| formula | method | remark | result |
|---|---|---|---|
| film of AlN(10-10) [P6_3mc] on ZnTe(100) [F-43m] | r2SCAN+rVV10 with HSE06 band edges | - | VBO (AlN relative to ZnTe) -2.04 eV; CBO (AlN relative to ZnTe) 1.57 eV |
| film of RbErO2(10-14) [R-3m] on GdTaO4(010) [P2/c] | r2SCAN+rVV10 with HSE06 band edges | 4f levels left out | VBO (RbErO2 relative to GdTaO4) 1.47 eV; CBO (RbErO2 relative to GdTaO4) 0.95 eV |